crystal; space group; case; method; result
Cd3ZnCr8S16; P63mc; -; r2SCAN; formation energy -1.00 eV/atom
CuAl3O5; C2/m; -; r2SCAN; magnetic moment 0.00 μB/atom
Fe2GeO5; Pbam, no. 55; -; r2SCAN+U; "density 4.40 g/cm³; energy above competing phases 63 meV/atom"
NiIr2; Immm; -; r2SCAN; formation energy -0.01 eV/atom
Sr3Al3TaSi2O14; P321, no. 150; -; r2SCAN; volume 12.8 Å³/atom
Ca4P2Te; I-42d, no. 122; (100) face; r2SCAN; surface energy 0.71 J/m2
LiCu3Ti2O6; C2/m; -; HSE06; computed band gap 2.48 eV
CuGa2Si2N5; Pna21, no. 33; -; r2SCAN; "density 5.26 g/cm³; energy above competing phases 72 meV/atom; cohesive energy 5.07 eV/atom"
SrTiNb2N5; Pm, no. 6; -; r2SCAN; volume 13.4 Å³/atom
CoNiB; Pnma, no. 62; (112) face; r2SCAN; work function 5.03 eV
K2MgNbTe4; I-42m, no. 121; -; r2SCAN; "density 4.23 g/cm³; cohesive energy 3.23 eV/atom; states at Fermi level 0.352 per eV per atom"
MnFe3In4O12; Pmmn, no. 59; -; r2SCAN+U; bulk modulus 186 GPa
K3LaBi2Se6; C2/m; light: 520, lifetime: 1, gap: HSE06, bands: semilocal; a photovoltaic cell's simulation (drift-diffusion, with HSE06's gap and AMSET on r2SCAN's bands); "cell efficiency under the laser at 520 nm 13.5 %; open-circuit voltage under the laser at 520 nm 1.42 V; short-circuit current per watt under the laser at 520 nm 165 mA/W; fill factor under the laser at 520 nm 57 %"
AcCoO3; C2/c; double counting: following, kelvin: 600; PBEsol+DMFT at 600 K, paramagnetic; "paramagnet's gap by DMFT 1.9 eV; paramagnet's largest lasting local moment along one axis by DMFT 3.60 μB; largest instantaneous local moment along one axis by DMFT 3.65 μB"
NbGe3; P-1; -; r2SCAN; volume 18.1 Å³/atom
Sn2Ge; C2/m, no. 12; (011) face; r2SCAN; work function 4.54 eV